Relaxed structures from a DFT study of C on O's site next to La on Hf's site in HfO2 (P21/c)

They can include metastable forms and reference structures, such as a clean host or a free molecule. Learned potentials proposed many of the starting structures, and made any amorphous part.

A periodic cell (CHf47LaO95, charge -2, net moment 1 μB), relaxed in HSE06:
144
Lattice="-4.2489 10.3633 -5.2169 4.2489 10.3633 5.2169 11.0918 -5.1816 -5.2374" pbc="T T T"
Hf 7.798 5.361 -8.931
O 6.302 6.375 -7.819
O 6.656 3.801 -7.731
O 6.711 9.116 -7.57
O 8.465 0.905 -7.062
O 3.382 6.058 -7.051
O 8.583 6.097 -7.048
O 8.514 11.263 -6.986
Hf 5.104 4.968 -6.753
Hf 5.064 10.177 -6.735
Hf 7.308 2.373 -6.317
Hf 2.202 7.555 -6.323
Hf 7.32 7.553 -6.302
O 8.867 -1.658 -6.249
O 3.907 3.444 -6.053
O 9.01 3.496 -6.032
O -1.186 8.618 -6.036
O 3.917 8.632 -6.041
O 9.042 8.644 -6.024
O 5.719 1.277 -5.352
O 10.819 1.36 -5.374
O 0.631 6.429 -5.348
O 5.721 6.449 -5.311
O 10.864 6.447 -5.342
O 0.631 11.602 -5.329
O 5.729 11.636 -5.329
O 10.86 11.6 -5.333
O 6.204 3.945 -5.122
O 1.117 9.097 -5.114
O 6.197 9.107 -5.063
O 8.011 1.779 -4.409
O 2.926 6.914 -4.43
O 8.046 6.904 -4.418
O -2.119 12.04 -4.424
O 2.91 12.116 -4.383
O 8.025 12.104 -4.404
La 9.775 -2.411 -4.171
Hf 4.646 2.812 -4.154
Hf 9.767 2.816 -4.157
Hf 9.765 7.999 -4.156
Hf -0.44 7.97 -4.143
Hf 4.649 7.989 -4.134
Hf -0.477 13.173 -4.134
Hf 4.639 13.165 -4.144
Hf 9.768 13.161 -4.136
Hf 6.848 0.246 -3.688
Hf 11.976 0.238 -3.693
Hf 1.759 5.388 -3.718
Hf 6.856 5.403 -3.704
Hf 11.996 5.403 -3.712
Hf 1.755 10.577 -3.701
Hf 6.858 10.579 -3.703
Hf 11.992 10.578 -3.715
Hf 6.833 15.731 -3.716
O 8.541 -0.685 -3.357
O 3.496 4.337 -3.449
O 8.58 4.332 -3.436
O -1.603 9.458 -3.4
O 3.483 9.512 -3.432
O 8.561 9.494 -3.434
O 3.491 14.704 -3.44
O 8.606 14.703 -3.441
O 10.413 6.513 -2.754
O 5.271 1.355 -2.726
O 10.411 1.375 -2.714
O 0.215 6.52 -2.741
O 5.29 6.525 -2.721
O 0.211 11.702 -2.723
O 5.289 11.694 -2.731
O 10.39 11.68 -2.739
O 5.297 16.869 -2.726
O 0.71 3.841 -2.598
O 10.845 9.04 -2.556
O 5.789 -1.344 -2.515
O 5.785 3.855 -2.512
O 10.902 3.862 -2.517
O 0.698 9.024 -2.503
O 5.773 9.028 -2.486
O 0.699 14.21 -2.492
O 5.773 14.188 -2.517
O 2.52 0.803 -1.833
O 2.504 6.04 -1.82
O 7.578 6.039 -1.815
O 12.738 6.037 -1.825
O 2.49 11.209 -1.795
O 7.591 11.217 -1.803
O 2.495 16.39 -1.795
O 7.555 0.897 -1.749
Hf -0.889 4.957 -1.551
Hf 4.225 -0.225 -1.54
Hf 4.215 4.967 -1.534
Hf 9.306 4.958 -1.546
Hf -0.865 10.15 -1.512
Hf 4.214 10.145 -1.526
Hf 9.321 10.154 -1.543
Hf -0.888 15.329 -1.519
Hf 4.218 15.326 -1.539
Hf 11.505 7.553 -1.151
Hf 1.337 2.38 -1.129
Hf 6.405 2.394 -1.079
Hf 11.555 2.382 -1.097
Hf 1.324 7.545 -1.09
Hf 6.429 7.559 -1.088
Hf 1.33 12.739 -1.092
Hf 6.433 12.736 -1.101
Hf 1.329 17.914 -1.076
O 3.117 3.404 -0.858
O 8.144 3.458 -0.811
O 13.278 3.46 -0.814
O 3.057 8.627 -0.821
O 8.141 8.636 -0.833
O 3.071 13.787 -0.85
O -0.082 1.085 -0.18
O 9.832 6.417 -0.161
O 4.86 6.432 -0.115
O 4.879 11.613 -0.132
C 0.352 3.99 0.012
O 5.359 3.939 0.117
O 10.461 3.92 0.087
O 0.255 9.132 0.111
O 5.349 9.104 0.11
O 10.433 9.129 0.081
O 0.26 14.281 0.108
O 5.368 14.293 0.063
O 0.264 19.386 0.135
O 12.054 6.881 0.712
O 2.076 6.91 0.793
O 7.149 6.928 0.814
O 2.075 12.091 0.804
O 7.169 12.102 0.8
O 2.085 17.261 0.796
Hf 3.789 7.978 1.075
Hf 8.908 7.971 1.054
Hf 3.8 13.17 1.061
Hf 6.002 5.397 1.524
Hf 6.022 10.571 1.516
O 2.638 14.704 1.719
O 2.655 4.338 1.82
O 2.619 9.488 1.78
O 7.745 9.491 1.767
O 4.447 6.521 2.503
O 4.443 11.692 2.457
O 4.93 9.017 2.715
Hf 3.371 10.118 3.678

A periodic cell (CHf47LaO95, charge -3), relaxed in HSE06:
144
Lattice="-4.2489 10.3633 -5.2169 4.2489 10.3633 5.2169 11.0918 -5.1816 -5.2374" pbc="T T T"
Hf 7.734 5.366 -8.947
O 6.134 6.517 -7.912
O 6.646 9.017 -7.741
O 6.618 3.864 -7.612
O 8.491 0.885 -7.047
O 8.496 6.049 -6.982
O 3.342 6.054 -7.031
O 8.453 11.191 -7.044
Hf 5.075 10.14 -6.766
Hf 5.076 4.965 -6.745
Hf 7.289 2.376 -6.32
Hf 7.297 7.537 -6.328
Hf 2.185 7.556 -6.312
O -1.122 8.587 -6.065
O 9.017 -1.714 -6.031
O 3.896 3.467 -6.018
O 9.003 3.458 -6.035
O 3.916 8.623 -6.048
O 9.015 8.632 -6.045
O 10.835 1.288 -5.357
O 10.859 6.431 -5.354
O 5.722 1.267 -5.338
O 0.656 6.422 -5.338
O 5.719 6.435 -5.327
O 10.839 11.514 -5.324
O 0.645 11.611 -5.334
O 5.663 11.598 -5.339
O 10.968 -3.696 -5.222
O 6.199 3.925 -5.073
O 1.135 9.107 -5.105
O 6.217 9.104 -5.141
O 8.029 1.722 -4.417
O 2.938 6.916 -4.411
O 8.002 6.923 -4.418
O -2.064 12.046 -4.441
O 7.99 12.012 -4.425
O 2.916 12.114 -4.398
Hf 9.756 2.8 -4.155
Hf -0.464 7.981 -4.15
Hf 4.659 7.986 -4.154
Hf 9.742 7.991 -4.153
Hf 9.819 13.193 -4.175
Hf 9.789 -2.368 -4.135
Hf 4.646 2.811 -4.135
Hf -0.439 13.168 -4.123
Hf 4.648 13.175 -4.145
Hf 11.949 5.397 -3.757
Hf 6.86 0.225 -3.696
Hf 11.997 0.23 -3.72
Hf 1.761 5.399 -3.693
Hf 6.864 5.395 -3.701
Hf 1.761 10.574 -3.696
Hf 6.856 10.57 -3.718
Hf 11.994 10.581 -3.727
Hf 6.888 15.753 -3.709
O 3.507 9.529 -3.465
O 3.487 14.693 -3.451
O 8.572 -0.852 -3.429
O 3.482 4.32 -3.416
O 8.563 4.305 -3.436
O -1.569 9.493 -3.391
O 8.579 9.486 -3.417
O 8.563 14.671 -3.396
O 10.394 1.309 -2.755
O 10.249 6.524 -2.781
O 5.311 1.349 -2.724
O 0.207 6.534 -2.721
O 5.297 6.517 -2.73
O 0.215 11.702 -2.71
O 5.303 11.7 -2.737
O 10.44 11.681 -2.715
O 5.301 16.885 -2.738
O 5.803 -1.338 -2.502
O 10.86 3.828 -2.541
O 0.693 3.917 -2.48
O 5.779 3.852 -2.488
O 0.722 9.034 -2.499
O 5.788 9.005 -2.536
O 10.892 9.034 -2.516
O 0.682 14.207 -2.489
O 5.779 14.209 -2.511
O 12.462 6.095 -1.906
O 2.534 0.859 -1.817
O 7.596 0.858 -1.797
O 2.511 6.046 -1.814
O 7.583 6.019 -1.795
O 2.507 11.214 -1.801
O 7.598 11.217 -1.806
O 2.505 16.375 -1.829
Hf 9.341 4.976 -1.554
Hf 4.232 10.145 -1.552
Hf 4.225 -0.223 -1.525
Hf -0.89 4.973 -1.514
Hf 4.24 4.986 -1.523
Hf -0.898 10.135 -1.529
Hf 9.328 10.168 -1.548
Hf -0.89 15.326 -1.523
Hf 4.202 15.349 -1.548
Hf 11.521 2.333 -1.075
Hf 1.392 2.403 -1.078
Hf 6.44 2.386 -1.083
Hf 1.336 7.56 -1.099
Hf 6.446 7.564 -1.105
Hf 11.509 7.596 -1.097
Hf 1.336 12.735 -1.08
Hf 6.438 12.742 -1.102
Hf 1.272 18.002 -1.035
O 3.092 8.589 -0.893
O 8.162 3.446 -0.833
O 13.124 3.357 -0.756
O 3.087 3.482 -0.806
O 8.174 8.625 -0.836
O 3.064 13.81 -0.834
O 4.882 11.617 -0.151
O 4.888 6.446 -0.121
O 9.975 6.452 -0.123
O 5.378 9.128 0.021
O 5.374 3.938 0.115
O 10.438 3.934 0.097
O 0.251 4.001 0.105
O 0.208 9.092 0.079
O 10.446 9.137 0.108
O 0.258 14.239 0.12
O 5.365 14.287 0.11
C 0.329 19.403 0.193
O 2.08 6.877 0.771
O 7.174 6.933 0.8
O 12.313 6.894 0.775
O 2.093 12.08 0.797
O 7.199 12.091 0.774
O 2.171 17.156 0.776
Hf 3.808 8 1.05
Hf 8.898 7.989 1.076
Hf 3.807 13.192 1.069
Hf 6.004 5.424 1.548
Hf 6.029 10.569 1.489
O 2.531 9.449 1.601
O 2.609 4.293 1.794
O 7.788 9.541 1.76
O 2.612 14.645 1.826
O 4.614 11.841 2.415
O 4.385 6.494 2.492
O 5.057 8.948 2.526
La 3.356 10.218 3.738
